Calculated properties

When a film, in (110) orientation, of lithium cadmium antimonide Li2CdSb (thickness ~7 Å, Tl replacing the outermost Cd atoms) is calculated with HSE06 (remark: doubtful), the vacuum work function is 3.66 eV. We ran PBEsol on tetragonal MgAg2GeO4 in I-4, no. 82 and found that its formation energy from the elements is -1.34 eV atom⁻¹. When the (100) surface of Pd5Ni2 in I4/mmm (5.4 Å film) is calculated with PBEsol (remark: doubtful: the cells may differ in a second way, such as a distortion that only some of them made, so their differences needn't come from the stated change), the vacuum work function is 5.01 eV. We ran PET-OMat-S (machine-learned potential) on the (010) surface of Ca2FeReO6 in P21/c (11.1 Å film) and found that its specific surface energy is 0.98 J/m^2. We ran PBEsol on the (11-20) face of hexagonal CrN (chromium(III) nitride) in P63/mmc, no. 194 (5.3 Å thick) and found that its net magnetic moment μ is 0.23 μB per atom. When RbScHgBr6 in P312 is calculated with HSEsol, the calculated band gap is 3.10 eV. When monoclinic Cd4MgS3Se2 in Cm, no. 8 is calculated with SevenNet-0 (machine-learned potential), the Debye temperature from elastic constants is 190.8 K. We ran SOGGA on Br replacing Te (Br_{Te}) in hexagonal zirconium vanadium telluride Zr6VTe2 in P-62m, no. 189 (doped with 16.7% bromine) and found that its density of states N(E) averaged over approximately EF ± 0.4 eV is 0.886 states/eV per atom.